1. O vacancy in the vicinity of the a-In2O3/a-HfO2 interface, 1.6 Å into the amorphous In2O3 from interface 2, at a site bonded to 4 In: HISS (remark: one site in one model; one charge is only metastable; the glass itself may hold the carrier; a nearby site is lower; a lower state of another sort isn't counted; not converged with the cell's size; a lower structure may be missing; the same calculation in HSE06 missed its lab check) transition level above valence band of amorphous In2O3 (+2/0) 3.82 eV